crystal & symmetry & system & method & DOS near E_F (about ±0.2 eV) [states/eV per atom] \\
\hline
CaCd2PdPt & Cmcm & on the lattice of CaMg2PdPt & r2SCAN meta-GGA & 0.329 \\